BeHg₂Zn₂Se₅ (I4̄m2), -2.4% uniaxial strain along [100] | PET-OMAD-S+D3(BJ) (machine-learned potential) (remark: without LO-TO splitting) | highest zone-center phonon: 496 cm-1
Rb₂PdF₂Cl₂ (Pmm2) | TM | formation energy: -1.86 eV/atom
Mg₂AlGa₃O₈ (R3̄m) | DFT-HSE06 (remark: without LO-TO splitting) | highest zone-center phonon: 723 cm-1
NiAl₂ (P6̄2m), on the lattice of IrAl2 | AM05 | density of states within about 0.2 eV of the Fermi level: 0.386 states/eV per atom
Sr₂IrH₅ (I4mm), +3.6% uniaxial strain along [001] | DFT (LDA) | volume: 13.3 Å³/atom
Al₆P₅As (P4̄m2), +1.6% uniaxial strain along [001], other dimensions held | DFT-r2SCAN | computed band gap: 1.74 eV
Bi₂AlGaO₆ (Cm) | DFT-r2SCAN (remark: doubtful: the cell and its end members may not have kept one structure) | energy of mixing from BiGaO3 and BiAlO3 in the Cm structure: 3.327 meV/atom
YAgAs (P6̄m2), on the lattice of YPdAs | DFT-r2SCAN | computed band gap: 0.00 eV
RaSr₂Se₃ (P3̄m1), +2% biaxial strain in the (11-20) plane | DFT-r2SCAN | static dielectric constant: 12.0
Ga₄Al₃P₇ (R3m) | DFT-r2SCAN | lowest optical phonon at the zone centre (negative if imaginary): 50.03 cm⁻¹ | mean lattice thermal conductivity at 300 K: 51.68 W/(m K) | lattice thermal conductivity across the c axis at 300 K: 61.50 W/(m K) | lattice thermal conductivity along the c axis at 300 K: 32.05 W/(m K) | mean lattice thermal conductivity at 300 K with a single isotope of each element: 53.64 W/(m K)
HfSiC2 (P3m1), +0.5% uniaxial strain along [0001] | DFT-PBEsol | energy relative to the unstrained cell: 0.131 meV/atom | uniaxial stress, positive in tension: 0.758 GPa
K₂NbRuO₆ (Fm3̄m) | TPSS (remark: doubtful: a missing or small moment may come from starting with too little spin, or none) | density of states within about 0.2 eV of the Fermi level: 0.549 states/eV per atom
Li₂IBr (I4̄2d) | r²SCAN+D3(BJ)-ATM | formation energy: -1.72 eV/atom
SrLaInSn (F4̄3m) | BEEF-vdW | lowest optical phonon at the zone centre (negative if imaginary): 80.76 cm⁻¹
ZrNi6Al (P4/mmm), at 8 GPa | MACE-MPA-0 (machine-learned potential) | lowest optical phonon at the zone centre (negative if imaginary): 133.1 cm⁻¹
Cd₃Ga₂ (P3̄m1) | PET-OMat-S (machine-learned potential) | volume: 23.8 Å³/atom
La₃CoSn (Pm3̄m) | DFT (LDA) (remark: without LO-TO splitting) | highest zone-center phonon: 152 cm-1
YCuS₂ (R3̄m) | DFT-PBEsol | formation energy: -1.30 eV/atom
Zr₂ZnGe (P4/mmm) | DFT-HSE06 | computed band gap: 0.00 eV
La₃Al (I4/mmm) | DFT-r2SCAN | volume: 30.6 Å³/atom
Eu2Pd3 (Immm) | BEEF-vdW | volume: 23.3 Å³/atom
Mg₂SiSe₄ (I4̄2m) | DFT-PBEsol | bulk modulus: 29 GPa
PtCu₃ (Pm3̄m), +1% uniaxial strain along [110] | PET-OMAD-S (machine-learned potential) | energy relative to the unstrained cell: 0.617 meV/atom | uniaxial stress, positive in tension: 1.561 GPa
Au₃Al (R3̄m) | DFT-HSE06 | volume: 17.2 Å³/atom